crystal & system & functional & remark & calculated electronic band gap (counting any defect levels) [eV] \\
\hline
antipolar orthorhombic (Pbca) HfO2 with Y on 9.38% of the cation sites and V on 9.38% of the cation sites & stress-free, one quasi-random Hf26Y3V3O64 cell & PBEsol & not checked against measurements & 1.66 \\